DFT results

We ran r²SCAN on ordered Sc0.375In0.375Al0.25N in P2/m, No. 10 (-3% uniaxial strain along [010]) and found that its lowest zone-center optical phonon frequency (negative if imaginary) is -26.57 cm-1, its direction-averaged optical dielectric constant is 7.492 and its isotropically averaged refractive index n(λ → ∞) is 2.737.
We ran rVV10 on ordered Hf0.5Zr0.5STe in P-3m1, No. 164 (+1.5% biaxial strain in the (0001) plane, other dimensions held) (remark: without LO-TO splitting) and found that its highest-frequency Γ mode without LO–TO splitting is 283 cm-1.
When Sr3PCl3 in Pm-3m, No. 221 is calculated with PET-OMat-S (machine-learned potential), the lowest zone-center optical phonon frequency (negative if imaginary) is 60.20 cm-1, the isotropic average of the lattice thermal conductivity tensor at room temperature is 3.278 W/m·K and the κ_l,avg (300 K, no isotope scattering) is 3.291 W/m·K.
We ran GGA-PBEsol on CdBe5S5Se in P3m1, No. 156 and found that its atomic volume is 16.1 Å^3/atom.